At the LAK on r2SCAN geometries level, an O atom (neighbours Ga at 1.85 Å (which has 4 O), Zn at 1.98 Å (4 O), Zn at 2.00 Å (3 O), Zn at 2.27 Å (5 O); 5.92 Å from the defect) at an O vacancy holding one H (charge 0; as H on metal; the missing O was bonded to 2 Ga and 1 Zn; nearest metals Ga at 1.9 Å, Ga at 2.0 Å, Zn at 3.4 Å, Ga at 3.7 Å and Ga at 3.7 Å) in amorphous Ga-Zn mixed oxide with a molar Ga-to-Zn ratio of 1:1 (remark: a learned potential made the glass; this form is never the stable one in HSE06) shows a Ns↑ − Ns↓ in the atom's PAW sphere of 0.005 electrons and a p-electron spin moment of the atom within its PAW sphere of 0.042 electrons.
According to HSE06 on r2SCAN geometries, a Ga atom (neighbours O at 1.83, 1.84, 1.85 and 1.92 Å; nearest metal Ga at 2.82 Å; 7.32 Å from the defect) at an O vacancy holding one H (charge 0; as H on metal; the missing O was bonded to 3 Ga; nearest metals Ga at 1.8 Å, Ga at 2.3 Å, Ga at 2.8 Å, Ga at 3.1 Å and Ga at 3.6 Å) in am-Ga2O3 (remark: a learned potential made the glass; this form is never the stable one in HSE06) has a Ns↑ − Ns↓ in the atom's PAW sphere of 0.003 electrons, a p-electron spin moment of the atom within its PAW sphere of 0.002 electrons and a d-projected spin population within the atomic PAW sphere of 0.000 electrons.
At the LAK on r2SCAN geometries level, an In atom (neighbours O at 2.06, 2.14, 2.16, 2.18 and 2.25 Å; nearest metal Zn at 3.04 Å; 5.19 Å from the defect) at an O vacancy with one H 4.0 Å away (charge 0; as H on metal; the missing O was bonded to 1 Ga and 3 Zn; the metals nearest to the vacant site are Zn at 1.6 Å, Zn at 1.7 Å, Zn at 1.8 Å, Zn at 3.5 Å and Zn at 3.5 Å) in amorphous In-Ga-Zn oxide (In:Ga:Zn = 1:3:6) (remark: a learned potential made the glass; this form is never the stable one in HSE06) shows a Ns↑ − Ns↓ in the atom's PAW sphere of 0.001 electrons, a p-electron spin moment of the atom within its PAW sphere of 0.001 electrons and a d-projected spin population within the atomic PAW sphere of 0.001 electrons.
According to HSE06 on r2SCAN geometries, a Ga atom (neighbours O at 1.81, 1.83, 1.84 and 1.89 Å; nearest metal Ga at 3.01 Å; 4.98 Å from the defect) at an O vacancy holding one H (charge 0; as H on metal; the missing O was bonded to 2 Ga and 1 Zn; nearest metals Ga at 1.7 Å, Ga at 1.9 Å, Zn at 2.0 Å, Zn at 3.1 Å and Ga at 3.3 Å) in amorphous Ga-Zn oxide (Ga:Zn = 2:1) (remark: a learned potential made the glass; it may ionize in a larger cell; this form is never the stable one in HSE06) has a Ns↑ − Ns↓ in the atom's PAW sphere of 0.008 electrons, a p-electron spin moment of the atom within its PAW sphere of 0.005 electrons and a d-projected spin population within the atomic PAW sphere of 0.001 electrons.
According to HSE06 on r2SCAN geometries, an O atom (neighbours Ga at 1.93 Å (which has 4 O), In at 2.20 Å (4 O), In at 2.31 Å (6 O), In at 2.35 Å (6 O); 2.48 Å from the defect) at an O vacancy with one H 3.6 Å away (charge 0; as H on metal; the missing O was bonded to 1 In, 1 Ga and 1 Zn; the metals nearest to the vacant site are In at 1.9 Å, In at 2.0 Å, In at 2.1 Å, In at 3.3 Å and In at 3.8 Å) in amorphous In-Ga-Zn oxide (In:Ga:Zn = 2:1:2) (remark: a learned potential made the glass; this form is never the stable one in HSE06) has a Ns↑ − Ns↓ in the atom's PAW sphere of 0.007 electrons and a p-electron spin moment of the atom within its PAW sphere of 0.052 electrons.
According to HSE06 on r2SCAN geometries, an H atom (neighbours In at 1.82 Å (which has 4 O), In at 2.01 Å (5 O); nearest O at 2.74 and 2.82 Å) at an O vacancy holding one H (charge 0; as H on metal; the missing O was bonded to 3 In; nearest metals In at 2.1 Å, In at 2.2 Å, In at 2.8 Å, In at 2.9 Å and In at 3.5 Å) in amorphous In-Zn mixed oxide with a molar In-to-Zn ratio of 2:1 (remark: a learned potential made the glass; the structure isn't a minimum in HSE06; this form is never the stable one in HSE06) has a Ns↑ − Ns↓ in the atom's PAW sphere of 0.007 electrons.
According to HSE06 on r2SCAN geometries, an In atom (neighbours O at 2.09, 2.09, 2.11, 2.15 and 2.29 Å; nearest metal Zn at 3.10 Å; 4.93 Å from the defect) at an O vacancy holding one H (charge 0; as H on metal; the missing O was bonded to 3 In; nearest metals In at 2.0 Å, In at 2.2 Å, In at 2.3 Å, Zn at 3.1 Å and In at 3.1 Å) in am-InGaZnO4 (remark: a learned potential made the glass; the structure isn't a minimum in HSE06; it may ionize in a larger cell; this form is never the stable one in HSE06) has a Ns↑ − Ns↓ in the atom's PAW sphere of 0.003 electrons, a p-electron spin moment of the atom within its PAW sphere of 0.000 electrons and a d-projected spin population within the atomic PAW sphere of 0.000 electrons.
According to HSE06 on r2SCAN geometries, a Ga atom (neighbours O at 1.80, 1.85 and 1.93 Å; nearest metal In at 2.99 Å; 1.68 Å from the defect) with the most spin in its sphere at an O vacancy with one H 2.3 Å away (charge 0; as H on metal; the missing O was bonded to 2 In and 1 Ga; the metals nearest to the vacant site are Ga at 1.7 Å, In at 1.8 Å, In at 2.5 Å, Ga at 2.9 Å and Zn at 3.1 Å) in amorphous phase of In-Ga-Zn-O with 2:3:1 cation stoichiometry (remark: a learned potential made the glass; this form is never the stable one in HSE06) has a Ns↑ − Ns↓ in the atom's PAW sphere of 0.046 electrons, a p-electron spin moment of the atom within its PAW sphere of 0.062 electrons and a d-projected spin population within the atomic PAW sphere of 0.010 electrons.
At the r²SCAN level, an O atom (neighbours Ga at 1.85 Å (which has 3 O), Zn at 1.93 Å (4 O), In at 2.11 Å (5 O); 3.3 Å from the defect) at an O vacancy holding one H (charge 0; as H on metal; the missing O was bonded to 2 In, 1 Ga and 1 Zn; nearest metals Zn at 1.9 Å, Ga at 2.0 Å, In at 2.5 Å, In at 3.0 Å and In at 3.6 Å) in amorphous phase of In-Ga-Zn-O with 3:2:1 cation stoichiometry (remark: a learned potential made the glass; it may ionize in a larger cell; this form is never the stable one in HSE06) shows a Ns↑ − Ns↓ in the atom's PAW sphere of 0.012 electrons and a p-electron spin moment of the atom within its PAW sphere of 0.045 electrons.
According to LAK on r2SCAN geometries, an In atom (neighbours O at 2.11, 2.16 and 2.18 Å; H at 2.05 Å; nearest metal Zn at 2.78 Å; 1.63 Å from the defect) with the most spin in its sphere at an O vacancy holding one H (charge 0; as H on metal; the missing O was bonded to 1 In, 1 Ga and 2 Zn; nearest metals In at 1.6 Å, Zn at 2.3 Å, Zn at 2.4 Å, Ga at 2.4 Å and Ga at 3.5 Å) in amorphous phase of In-Ga-Zn-O with 1:1:2 cation stoichiometry (remark: a learned potential made the glass; this form is never the stable one in HSE06) has a Ns↑ − Ns↓ in the atom's PAW sphere of 0.125 electrons, a p-electron spin moment of the atom within its PAW sphere of 0.066 electrons and a d-projected spin population within the atomic PAW sphere of 0.003 electrons.
At the HSE06 on r2SCAN geometries level, an In atom (neighbours O at 2.02, 2.04, 2.08 and 2.12 Å; nearest metal In at 3.31 Å; 2.71 Å from the defect) at an O vacancy (charge +1; the missing O was bonded to 2 In, 1 Ga and 1 Zn; nearest metals Zn at 1.9 Å, Ga at 2.0 Å, In at 2.5 Å, In at 2.7 Å and Ga at 3.2 Å) in amorphous phase of In-Ga-Zn-O with 4:1:1 cation stoichiometry (remark: a learned potential made the glass; the structure isn't a minimum in HSE06; this form is never the stable one in HSE06) shows a Ns↑ − Ns↓ in the atom's PAW sphere of -0.001 electrons, a p-electron spin moment of the atom within its PAW sphere of -0.001 electrons and a d-projected spin population within the atomic PAW sphere of 0.000 electrons.
At the r²SCAN level, a Ga atom (neighbours O at 1.83, 1.85 and 1.87 Å; nearest metal In at 3.09 Å; 1.83 Å from the defect) with the most spin in its sphere at an O vacancy (charge +1; the missing O was bonded to 2 In and 1 Ga; nearest metals Ga at 1.8 Å, In at 2.1 Å, In at 2.3 Å, In at 3.2 Å and Ga at 3.3 Å) in amorphous In-Ga mixed oxide with a molar In-to-Ga ratio of 2:1 (remark: a learned potential made the glass; the structure isn't a minimum in HSE06; it may ionize in a larger cell; this form is never the stable one in HSE06) shows a Ns↑ − Ns↓ in the atom's PAW sphere of 0.075 electrons, a p-electron spin moment of the atom within its PAW sphere of 0.062 electrons and a d-projected spin population within the atomic PAW sphere of 0.010 electrons.
At the LAK on r2SCAN geometries level, an O atom (neighbours In at 2.21 Å (which has 6 O), In at 2.28 Å (6 O), In at 2.30 Å (5 O), In at 2.32 Å (4 O); 2.46 Å from the defect) at an O vacancy with one H 3.3 Å away (charge 0; as H on metal; the missing O was bonded to 3 In; the metals nearest to the vacant site are In at 1.6 Å, In at 2.1 Å, In at 2.4 Å, In at 3.1 Å and In at 3.8 Å) in am-In2O3 (remark: a learned potential made the glass; this form is never the stable one in HSE06) shows a Ns↑ − Ns↓ in the atom's PAW sphere of 0.005 electrons and a p-electron spin moment of the atom within its PAW sphere of 0.057 electrons.
According to LAK on r2SCAN geometries, a Zn atom (neighbours O at 1.94, 1.96, 2.00 and 2.09 Å; nearest metal Ga at 2.86 Å; 4.67 Å from the defect) at an O vacancy with one H 2.4 Å away (charge 0; as H on metal; the missing O was bonded to 1 Ga and 3 Zn; the metals nearest to the vacant site are Ga at 1.7 Å, Zn at 2.1 Å, Zn at 2.1 Å, Zn at 2.5 Å and Ga at 3.2 Å) in amorphous Ga-Zn oxide (Ga:Zn = 1:5) (remark: a learned potential made the glass; this form is never the stable one in HSE06) has a Ns↑ − Ns↓ in the atom's PAW sphere of 0.001 electrons, a p-electron spin moment of the atom within its PAW sphere of 0.001 electrons and a d-projected spin population within the atomic PAW sphere of 0.001 electrons.
At the r²SCAN level, an O atom (neighbours Ga at 1.93 Å (which has 5 O), Zn at 1.94 Å (4 O), Ga at 2.03 Å (5 O), In at 2.29 Å (4 O); 3.26 Å from the defect) at an O vacancy holding one H (charge 0; as H on metal; the missing O was bonded to 3 In; nearest metals In at 2.1 Å, In at 2.2 Å, In at 2.3 Å, Ga at 3.0 Å and Zn at 3.4 Å) in amorphous phase of In-Ga-Zn-O with 4:2:3 cation stoichiometry (remark: a learned potential made the glass; it may ionize in a larger cell; this form is never the stable one in HSE06) shows a Ns↑ − Ns↓ in the atom's PAW sphere of 0.014 electrons and a p-electron spin moment of the atom within its PAW sphere of 0.056 electrons.
According to LAK on r2SCAN geometries, an H atom (neighbours Zn at 1.62 Å (which has 3 O), Zn at 1.81 Å (4 O), Zn at 1.90 Å (4 O); nearest O at 2.30 and 2.56 Å) at an O vacancy with one H 4.0 Å away (charge 0; as H on metal; the missing O was bonded to 4 Zn; the metals nearest to the vacant site are Zn at 1.7 Å, Zn at 1.9 Å, Zn at 2.0 Å, In at 2.5 Å and Zn at 3.2 Å) in amorphous In-Ga-Zn oxide (In:Ga:Zn = 5:1:6) (remark: a learned potential made the glass; it may ionize in a larger cell; this form is never the stable one in HSE06) has a Ns↑ − Ns↓ in the atom's PAW sphere of 0.005 electrons.
At the LAK on r2SCAN geometries level, an In atom (neighbours O at 2.18, 2.19, 2.19, 2.22, 2.23 and 2.23 Å; nearest metal Ga at 3.12 Å; 3.92 Å from the defect) at an O vacancy with one H 3.8 Å away (charge 0; as H on metal; the missing O was bonded to 1 In and 2 Ga; the metals nearest to the vacant site are In at 1.5 Å, Ga at 1.8 Å, Zn at 2.3 Å, Ga at 2.8 Å and Zn at 3.7 Å) in amorphous phase of In-Ga-Zn-O with 1:2:1 cation stoichiometry (remark: a learned potential made the glass; this form is never the stable one in HSE06) shows a Ns↑ − Ns↓ in the atom's PAW sphere of -0.001 electrons, a p-electron spin moment of the atom within its PAW sphere of -0.001 electrons and a d-projected spin population within the atomic PAW sphere of 0.000 electrons.
According to r²SCAN, an H atom (no metal; nearest O at 2.08 and 2.44 Å) with the most spin in its sphere at interstitial H (charge 0; as unbonded H; nearest metals Zn at 2.4 Å, Ga at 2.6 Å, Ga at 2.7 Å, Ga at 2.7 Å and Ga at 2.8 Å) in amorphous Ga-Zn mixed oxide with a molar Ga-to-Zn ratio of 5:1 (remark: a learned potential made the glass; this form is never the stable one in HSE06) has a Ns↑ − Ns↓ in the atom's PAW sphere of 0.327 electrons.
According to HSE06 on r2SCAN geometries, an In atom (neighbours O at 2.17, 2.24, 2.24, 2.24 and 2.31 Å; nearest metal Ga at 2.96 Å; 1.95 Å from the defect) with the most spin in its sphere at an O vacancy with one H 3.2 Å away (charge 0; as H on metal; the missing O was bonded to 4 In; the metals nearest to the vacant site are In at 1.9 Å, In at 2.0 Å, In at 2.4 Å, In at 3.8 Å and In at 3.8 Å) in amorphous In-Ga mixed oxide with a molar In-to-Ga ratio of 3:1 (remark: a learned potential made the glass; it may ionize in a larger cell; this form is never the stable one in HSE06) has a Ns↑ − Ns↓ in the atom's PAW sphere of 0.156 electrons, a p-electron spin moment of the atom within its PAW sphere of 0.060 electrons and a d-projected spin population within the atomic PAW sphere of 0.007 electrons.
According to HSE06 on r2SCAN geometries, an H atom (neighbours Ga at 1.72 Å (which has 4 O), In at 1.84 Å (4 O); nearest O at 2.38 and 2.42 Å) at an O vacancy with one H 3.9 Å away (charge 0; as H on metal; the missing O was bonded to 1 In and 2 Ga; the metals nearest to the vacant site are Ga at 1.8 Å, In at 1.8 Å, Ga at 2.3 Å, In at 3.3 Å and Ga at 3.5 Å) in amorphous In-Ga mixed oxide with a molar In-to-Ga ratio of 1:5 (remark: a learned potential made the glass; this form is never the stable one in HSE06) has a Ns↑ − Ns↓ in the atom's PAW sphere of 0.001 electrons.
At the r²SCAN level, an H atom (neighbours Ga at 1.67 Å (which has 4 O), Zn at 1.75 Å (3 O); nearest O at 2.75 and 2.92 Å) at an O vacancy holding one H (charge 0; as H on metal; the missing O was bonded to 2 Ga and 1 Zn; nearest metals Zn at 1.7 Å, Ga at 2.1 Å, Ga at 2.1 Å, Ga at 3.4 Å and Zn at 3.4 Å) in amorphous Ga-Zn oxide (Ga:Zn = 1:2) (remark: a learned potential made the glass; it may ionize in a larger cell; this form is never the stable one in HSE06) shows a Ns↑ − Ns↓ in the atom's PAW sphere of 0.013 electrons.
At the LAK on r2SCAN geometries level, an H atom (neighbours Ga at 1.54 Å (which has 3 O); nearest O at 2.52 and 2.63 Å) at an O vacancy with one H 4.3 Å away (charge 0; as H on metal; the missing O was bonded to 3 Ga; the metals nearest to the vacant site are Ga at 1.7 Å, Zn at 2.0 Å, In at 2.1 Å, Ga at 3.1 Å and Zn at 3.4 Å) in amorphous phase of In-Ga-Zn-O with 1:4:1 cation stoichiometry (remark: a learned potential made the glass; this form is never the stable one in HSE06) shows a Ns↑ − Ns↓ in the atom's PAW sphere of 0.001 electrons.
At the LAK on r2SCAN geometries level, an O atom (neighbours Ga at 1.90 Å (which has 4 O), In at 2.21 Å (5 O), In at 2.21 Å (6 O), In at 2.44 Å (4 O); 3.49 Å from the defect) at an O vacancy holding one H (charge 0; as H on metal; the missing O was bonded to 1 In and 2 Ga; nearest metals Ga at 1.7 Å, In at 2.1 Å, Ga at 2.4 Å, In at 3.0 Å and Ga at 3.6 Å) in amorphous In-Ga oxide (In:Ga = 1:2) (remark: a learned potential made the glass; it may ionize in a larger cell; this form is never the stable one in HSE06) shows a Ns↑ − Ns↓ in the atom's PAW sphere of 0.013 electrons and a p-electron spin moment of the atom within its PAW sphere of 0.075 electrons.
At the r²SCAN level, an H atom (neighbours In at 1.91 Å (which has 4 O), In at 1.96 Å (5 O); nearest O at 2.62 and 2.71 Å) at an O vacancy holding one H (charge 0; as H on metal; the missing O was bonded to 4 In; nearest metals In at 1.8 Å, In at 2.4 Å, In at 2.7 Å, In at 2.7 Å and Zn at 3.4 Å) in amorphous In-Zn mixed oxide with a molar In-to-Zn ratio of 5:1 (remark: a learned potential made the glass; it may ionize in a larger cell; this form is never the stable one in HSE06) shows a Ns↑ − Ns↓ in the atom's PAW sphere of 0.017 electrons.